First-principles data

Calculations on an O atom (bonded to 1 Al at 1.74 Å and 2 Ga at 1.94 to 1.96 Å; at the interface) in a stack of Al₂O₃/Ga-terminated GaAs(001) with HSE06 ΔSCF (remark: atoms' shifts narrowly missed their lab check; one small model of the interface) yield a core-level O 1s binding-energy shift (relative to the mean line inside the amorphous Al2O3) of -0.55 eV.
Calculations on the complex formed by a substitutional magnesium impurity at the zinc site and a zinc-site vacancy in wurtzite zinc oxide in P6₃mc (charge -2, atom: O with 1 Mg at 1.88 Å and 2 Zn at 1.88 Å, 1.9 Å from the defect) with r²SCAN ΔSCF (remark: such values missed their lab check) yield a core-level O 1s binding-energy shift (relative to the perfect crystal) of -1.97 eV, an initial-state part of the O 1s shift (relative to the perfect crystal) of -2.22 eV and a final-state (screening) part of the O 1s shift (relative to the perfect crystal) of 0.25 eV.
Calculations on an O atom (bonded to C, and to Si of the surface) of intact adsorbed acetic acid on adsorbate-free Si(100) with buckled Si-Si dimers in a p(2×2) arrangement (coverage 0.85 per nm²) with PBEsol ΔSCF on r²SCAN+rVV10 geometries (remark: not checked against measurements) yield a core-level O 1s binding-energy shift (relative to O bonded to C in gaseous AcOH) of -2.04 eV.
With HSE06 ΔSCF on r²SCAN geometries, we obtain for the O atom (of those within 4 Å) whose 1s level changes most at an O vacancy (charge 0) in amorphous form of Ga₂O₃ (remark: not checked against measurements; a learned potential made the glass; some sites include a lasting rearrangement of the glass) a core-level O 1s binding-energy shift (relative to its element's mean in the defect-free film, mean over 17 sites) of 0.00 eV, a core-level O 1s binding-energy shift (relative to its element's mean in the defect-free film, lowest of 17 sites) of -0.94 eV, a core-level O 1s binding-energy shift (relative to its element's mean in the defect-free film, highest of 17 sites) of 0.75 eV, a scatter (1σ) of the core-level O 1s binding-energy shift (over 17 sites) of 0.59 eV, a core-level O 1s binding-energy shift (relative to its element's mean in the defect-free film, mean over the 12 sites where it's bonded to 3 Ga) of 0.03 eV and a core-level O 1s binding-energy shift (relative to its element's mean in the defect-free film, mean over the 3 sites where it's bonded to 4 Ga) of 0.46 eV.
Calculations on an O atom (of a hydroxyl; neighbours Zn at 1.93 Å (which has 4 O), In at 2.13 Å (6 O), Zn at 2.17 Å (5 O); H at 0.979 Å; 0.98 Å from the defect) at interstitial H (charge +1; as a hydroxyl; nearest metals Zn at 2.2 Å, Zn at 2.4 Å, In at 2.5 Å, Ga at 2.7 Å and Ga at 2.8 Å) in amorphous form of InGaZnO₄ with LAK ΔSCF on r²SCAN geometries (remark: a learned potential made the glass; without the cell's charged background, about 0.2 eV higher per unit of positive charge) yield a core-level O 1s binding-energy shift (relative to its element's mean in the defect-free film) of 1.68 eV.
With r²SCAN ΔSCF on HSE06 geometries, we obtain for an O atom (bonded to 4 Al at 1.82 to 1.96 Å; 2.7 Å into the amorphous Al2O3 from the interface) in a stack of Al₂O₃ film on the Ge(001) substrate (remark: atoms' shifts narrowly missed their lab check; one small model of the interface) a core-level O 1s binding-energy shift (relative to the mean line inside the amorphous Al2O3) of 0.70 eV.
With PBEsol ΔSCF on r²SCAN geometries, we obtain for a vacancy of O next to a vacancy of Zr in ZrSiO4 in I41/amd (charge -2, atom: O with 2 Si at 1.65 to 1.76 Å and 1 Zr at 2.35 Å, 4.2 Å from the defect) (remark: such values missed their lab check) a core-level O 1s binding-energy shift (relative to the perfect crystal) of 0.92 eV.
With r²SCAN ΔSCF, we obtain for an O atom (of a hydroxyl; neighbours Zn at 1.96 Å (which has 4 O), In at 2.20 Å (6 O), In at 2.63 Å (6 O); H at 0.997 Å; 1.0 Å from the defect) at interstitial H (charge +1; as a hydroxyl; nearest metals Zn at 2.4 Å, In at 2.5 Å, In at 2.8 Å, In at 3.0 Å and In at 3.1 Å) in amorphous In-Ga-Zn oxide (In:Ga:Zn = 5:1:3) (remark: a learned potential made the glass; without the cell's charged background, about 0.2 eV higher per unit of positive charge) a core-level O 1s binding-energy shift (relative to its element's mean in the defect-free film) of 0.95 eV.
With HSE06 ΔSCF on r²SCAN geometries, we obtain for an O atom (neighbours In at 2.04 Å (which has 6 O), In at 2.14 Å (5 O), In at 2.15 Å (7 O); 3.4 Å from the defect) at an O vacancy (charge 0; the missing O was bonded to 1 In and 2 Ga; nearest metals Ga at 1.4 Å, Ga at 1.6 Å, In at 2.6 Å, In at 3.8 Å and In at 3.9 Å) in In-Ga-O in the amorphous phase (In:Ga at. ratio 1:1) (remark: not checked against measurements; a learned potential made the glass) a core-level O 1s binding-energy shift (relative to its element's mean in the defect-free film) of -0.64 eV.
With HSE06 ΔSCF on r²SCAN geometries, we obtain for an O atom (of a hydroxyl; neighbours Zn at 2.08 Å (which has 4 O), Zn at 2.08 Å (4 O), Zn at 2.23 Å (4 O); H at 0.971 Å; 0.97 Å from the defect) at interstitial H (charge +1; as a hydroxyl; nearest metals Zn at 2.5 Å, Zn at 2.6 Å, Zn at 2.6 Å, Zn at 2.7 Å and Zn at 2.7 Å) in amorphous In-Zn oxide (In:Zn = 1:1) (remark: a learned potential made the glass; the structure isn't a minimum in HSE06; includes a lasting rearrangement of the glass; without the cell's charged background, about 0.2 eV higher per unit of positive charge) a core-level O 1s binding-energy shift (relative to its element's mean in the defect-free film) of 2.04 eV.
With r²SCAN ΔSCF, we obtain for an O atom (neighbours Ga at 1.87 Å (which has 4 O), Zn at 1.98 Å (3 O), Zn at 2.01 Å (5 O), Zn at 2.15 Å (4 O); 2.55 Å from the defect) at an O vacancy holding one H (charge +1; as H on metal; the missing O was bonded to 1 In and 3 Zn; nearest metals Zn at 1.9 Å, Zn at 1.9 Å, Zn at 1.9 Å, In at 2.4 Å and Zn at 3.4 Å) in amorphous In-Ga-Zn-O (In:Ga:Zn = 1:1:4) (remark: not checked against measurements; a learned potential made the glass; without the cell's charged background, about 0.2 eV higher per unit of positive charge) a core-level O 1s binding-energy shift (relative to its element's mean in the defect-free film) of 0.14 eV.
Calculations on an O atom (neighbours Ga at 1.86 Å (which has 4 O), Zn at 1.97 Å (4 O), Zn at 2.01 Å (4 O), Zn at 2.34 Å (4 O); 1.54 Å from the defect) at an O vacancy (charge +2; the missing O was bonded to 2 Ga and 2 Zn; nearest metals Zn at 1.6 Å, Zn at 2.1 Å, Ga at 2.4 Å, Ga at 2.9 Å and Zn at 3.1 Å) in Ga-Zn-O in the amorphous phase (Ga:Zn at. ratio 1:2) with HSE06 ΔSCF on r²SCAN geometries (remark: not checked against measurements; a learned potential made the glass; includes a lasting rearrangement of the glass; without the cell's charged background, about 0.2 eV higher per unit of positive charge) yield a core-level O 1s binding-energy shift (relative to its element's mean in the defect-free film) of 0.68 eV.
With HSE06 ΔSCF, we obtain for an O atom (bonded to 3 Al at 1.72 to 2.00 Å; 1.9 Å from the defect's centre; 2.9 Å into the amorphous Al2O3 from the interface at the N face (000-1) of GaN) at interstitial H (charge +1; 3.5 Å into the amorphous Al2O3 from the interface at the N face (000-1) of GaN) in a stack of Al₂O₃/GaN(0001) stack (remark: atoms' shifts narrowly missed their lab check; one small model of the interface; the glass has partly ordered; includes a wider rearrangement of the stack) a core-level O 1s binding-energy shift (relative to the mean line inside the amorphous Al2O3 without the defect) of 0.69 eV.
With r²SCAN ΔSCF on HSE06 geometries, we obtain for an O atom (bonded to 3 In at 2.05 to 2.16 Å; 2.5 Å from the defect's centre; 2.7 Å into the amorphous In2O3 from the interface) at an O vacancy with added NH (charge +2; 1.3 Å into the amorphous In2O3 from the interface) in a stack of a-HfO₂/a-In₂O₃ stack (remark: atoms' shifts narrowly missed their lab check; one small model of the interface; includes a wider rearrangement of the stack) a core-level O 1s binding-energy shift (relative to the mean line inside the amorphous In2O3 without the defect) of 0.04 eV.
Calculations on an O atom (of a hydroxyl; neighbours Ga at 2.07 Å (which has 5 O), In at 2.23 Å (6 O), In at 2.25 Å (5 O); H at 0.978 Å; 0.98 Å from the defect) at interstitial H (charge +1; as a hydroxyl; nearest metals Ga at 2.5 Å, In at 2.7 Å, Zn at 2.7 Å, In at 2.9 Å and Ga at 2.9 Å) in amorphous In-Ga-Zn-O (In:Ga:Zn = 1:2:1) with LAK ΔSCF on r²SCAN geometries (remark: a learned potential made the glass; without the cell's charged background, about 0.2 eV higher per unit of positive charge) yield a core-level O 1s binding-energy shift (relative to its element's mean in the defect-free film) of 1.41 eV.
Calculations on an O atom (neighbours Ga at 1.89 Å (which has 4 O), Ga at 1.90 Å (5 O), Ga at 1.99 Å (4 O); 3.97 Å from the defect) at an O vacancy holding one H (charge +1; as H on metal; the missing O was bonded to 2 Ga and 1 Zn; nearest metals Zn at 1.9 Å, Ga at 2.1 Å, Ga at 2.2 Å, Ga at 3.2 Å and Zn at 3.2 Å) in amorphous Ga-Zn oxide (Ga:Zn = 1:1) with LAK ΔSCF on r²SCAN geometries (remark: not checked against measurements; a learned potential made the glass; without the cell's charged background, about 0.2 eV higher per unit of positive charge) yield a core-level O 1s binding-energy shift (relative to its element's mean in the defect-free film) of 0.31 eV.
Calculations on an O atom (bonded to 2 Si at 1.62 Å with an angle of 158°; 5.6 Å into the amorphous SiO2 from the interface) in a stack of SiO₂/Si(001) (biaxial strain: 1.5%, compressive) with r²SCAN ΔSCF on HSE06 geometries (remark: atoms' shifts narrowly missed their lab check; one small model of the interface) yield a core-level O 1s binding-energy shift (relative to the mean line inside the amorphous SiO2) of 0.02 eV.
Calculations on an O atom (bonded to C, and to Cu of the surface) of intact adsorbed HCOOH on bare Cu(111) slab (coverage 1.14 per nm²) with PBEsol ΔSCF on r²SCAN+rVV10 geometries (remark: not checked against measurements) yield a core-level O 1s binding-energy shift (relative to O bonded to C in gaseous HCOOH, after adding the adsorbate-free surface's work function) of -1.81 eV.
With r²SCAN ΔSCF on r²SCAN+rVV10 geometries, we obtain for an O atom (in C2H4O2; bonded to H and C; donating an H bond to O) of reacted acetic acid (turned into C3H7O2 (with CH3 from the slab, on Si)) on amorphous SiO2 with 2.1 OSiMe3 and 2.1 OH per nm² (coverage 0.69 per nm²) (remark: not checked against measurements; one small patch, and a learned potential made the glass; the surface is metastable, as it has a lower form; other products may be lower) a core-level O 1s binding-energy shift (relative to O bonded to H and C in gaseous AcOH) of -2.87 eV, an initial-state part of the O 1s shift (relative to O bonded to H and C in gaseous AcOH) of -1.68 eV and a final-state (screening) part of the O 1s shift (relative to O bonded to H and C in gaseous AcOH) of -1.19 eV.
Calculations on an O atom (neighbours Zn at 1.95 Å (which has 4 O), In at 2.03 Å (6 O), In at 2.06 Å (5 O); 2.58 Å from the defect) at interstitial H (charge -1; as H on metal; nearest metals Ga at 1.6 Å, In at 2.1 Å, Ga at 2.9 Å, Ga at 3.3 Å and Ga at 3.7 Å) in amorphous In-Ga-Zn oxide (In:Ga:Zn = 2:1:1) with r²SCAN ΔSCF (remark: not checked against measurements; a learned potential made the glass; usually not the lowest form at this charge; includes a lasting rearrangement of the glass; without the cell's charged background, about 0.2 eV higher per unit of positive charge) yield a core-level O 1s binding-energy shift (relative to its element's mean in the defect-free film) of -0.54 eV.
With r²SCAN ΔSCF on HSE06 geometries, we obtain for an O atom (bonded to 1 H at 0.99 Å, 1 Ga at 2.08 Å, 1 In at 2.27 Å and 1 Hf at 2.33 Å; bonded to the added H; 2.0 Å into the amorphous In3GaZn2O8 from the interface) at N on O's site with added H (charge +3; spin moment 1 μB; 1.8 Å into the amorphous In3GaZn2O8 from the interface) in a stack of a-HfO₂/a-In₃GaZn₂O₈ stack (remark: atoms' shifts narrowly missed their lab check; one small model of the interface; the mean of any spin-split line; includes a wider rearrangement of the stack; atoms move off their sites; a lower structure may be missing) a core-level O 1s binding-energy shift (relative to the mean line inside the amorphous In3GaZn2O8 without the defect) of 2.05 eV.
With PBEsol ΔSCF on r²SCAN+rVV10 geometries, we obtain for an O atom (bonded to Ru, and to Ru of the surface; one of 2 alike) of intact adsorbed RuO4 on 1 ML H(fcc)/Ru(0001) (coverage 0.99 per nm²) (remark: not checked against measurements; at best metastable, as a reacted form is lower) a core-level O 1s binding-energy shift (relative to O bonded to Ru in gaseous RuO4, after adding the adsorbate-free surface's work function) of -4.62 eV.
With r²SCAN ΔSCF on HSE06 geometries, we obtain for an O atom (bonded to 1 Si at 1.68 Å and 2 Al at 1.84 to 2.10 Å; 1.8 Å from the defect's centre; 1.2 Å into the amorphous Al2O3 from the interface) at an O vacancy (charge 0; 0.2 Å into the amorphous Al2O3 from the interface) in a stack of Al2O3 on Si(001) (remark: atoms' shifts narrowly missed their lab check; one small model of the interface; includes a wider rearrangement of the stack) a core-level O 1s binding-energy shift (relative to the same atom without the defect) of -0.50 eV.
Calculations on an O atom (neighbours Ga at 1.85 Å (which has 4 O), Zn at 1.91 Å (4 O), In at 2.14 Å (5 O)) in amorphous In-Ga-Zn-O (In:Ga:Zn = 4:2:3) (defect-free, quenched sample 3) with HSE06 ΔSCF on r²SCAN geometries (remark: not checked against measurements; a learned potential made the glass) yield a core-level O 1s binding-energy shift (relative to its element's mean in the defect-free film) of -0.30 eV.
Calculations on an O atom (bonded to 2 Si at 1.64 to 1.65 Å with an angle of 144°; 1.6 Å from the defect's centre; at the Si/SiO2 interface at the channel's lower face) at a Si dangling bond (backed by two Si and one O) (charge 0; spin moment 1 μB; 0.5 Å into the Si from the Si/SiO2 interface at the channel's lower face) in a stack of Si(001) channel with Al-doped HfO₂/SiO₂ as gate dielectric with HSE06 ΔSCF (remark: atoms' shifts narrowly missed their lab check; one small model of the interface; the mean of any spin-split line) yield a core-level O 1s binding-energy shift (relative to the mean line inside the amorphous SiO2 on the channel's upper face without the defect) of -1.01 eV.
With r²SCAN ΔSCF, we obtain for an O atom (of a hydroxyl; neighbours Ga at 1.95 Å (which has 4 O), Ga at 1.99 Å (5 O); H at 0.977 Å; 0.98 Å from the defect) at interstitial H (charge +1; as a hydroxyl; nearest metals Ga at 2.5 Å, Ga at 2.5 Å, Zn at 2.6 Å, Zn at 2.9 Å and Ga at 3.1 Å) in Ga-Zn-O in the amorphous phase (Ga:Zn at. ratio 5:1) (remark: a learned potential made the glass; without the cell's charged background, about 0.2 eV higher per unit of positive charge) a core-level O 1s binding-energy shift (relative to its element's mean in the defect-free film) of 1.72 eV.
Calculations on an O atom (bonded to 3 Al at 1.76 to 1.83 Å; 2.4 Å from the defect's centre; 3.8 Å into the amorphous Al2O3 from the interface) at an O vacancy (charge +2; 3.1 Å into the amorphous Al2O3 from the interface) in a stack of a-ZrO₂/a-Al₂O₃ stack with HSE06 ΔSCF (remark: atoms' shifts narrowly missed their lab check; one small model of the interface; includes a wider rearrangement of the stack; atoms move off their sites; the defect has rebonded away from its first site) yield a core-level O 1s binding-energy shift (relative to the same atom without the defect) of 0.92 eV.
Calculations on O on N's site next to a vacancy of Al in wurtzite AlN in P63mc (charge -2, atom: O with 3 Al at 1.81 to 1.82 Å, part of the defect) with r²SCAN ΔSCF (remark: such values missed their lab check) yield a core-level O 1s binding-energy shift (relative to O on N's site at charge +1) of -2.51 eV, an initial-state part of the O 1s shift (relative to O on N's site at charge +1) of -2.82 eV and a final-state (screening) part of the O 1s shift (relative to O on N's site at charge +1) of 0.31 eV.
With HSE06 ΔSCF, we obtain for an O atom (bonded to 2 Al at 1.79 to 1.80 Å, 1 Zn at 2.02 Å and 1 In at 2.41 Å; 3.2 Å from the defect's centre; 0.7 Å into the amorphous In3GaZn2O8 from the interface) at an O vacancy with added NH (charge +3; spin moment 1 μB; 1.0 Å into the amorphous In3GaZn2O8 from the interface) in a stack of amorphous Al2O3 on amorphous In3GaZn2O8 (remark: atoms' shifts narrowly missed their lab check; one small model of the interface; the mean of any spin-split line; includes a wider rearrangement of the stack; atoms move off their sites) a core-level O 1s binding-energy shift (relative to the same atom without the defect) of 1.70 eV.
With PBEsol ΔSCF on r²SCAN geometries, we obtain for S on Ge's site next to interstitial O in diamond-cubic Ge in Fd-3m (at the measured lattice, charge 0, atom: O with 2 Ge at 1.77 to 1.81 Å, part of the defect) (remark: such values missed their lab check; one k-point can split like atoms by about 0.3 eV) a core-level O 1s binding-energy shift (relative to interstitial O at charge 0) of 0.26 eV.
Calculations on an O atom (bonded to N, and to Ru of the surface) of intact adsorbed Co(CO)3(NO) on pristine RuAl(110) (coverage 1.00 per nm²) with r²SCAN ΔSCF on r²SCAN+rVV10 geometries (remark: not checked against measurements; at best metastable, as a reacted form is lower) yield a core-level O 1s binding-energy shift (relative to O bonded to N in gaseous Co(CO)3(NO), after adding the adsorbate-free surface's work function) of -4.68 eV, an initial-state part of the O 1s shift (relative to O bonded to N in gaseous Co(CO)3(NO), after adding the adsorbate-free surface's work function) of -1.73 eV and a final-state (screening) part of the O 1s shift (relative to O bonded to N in gaseous Co(CO)3(NO), after adding the adsorbate-free surface's work function) of -2.95 eV.
Calculations on a vacancy of Mg next to interstitial H in MgO in Fm-3m (charge -1, atom: O with 1 H at 0.99 Å and 5 Mg at 2.16 to 2.23 Å, 1.0 Å from the defect) with HSE06 ΔSCF on r²SCAN geometries (remark: such values missed their lab check) yield a core-level O 1s binding-energy shift (relative to the perfect crystal) of 1.99 eV.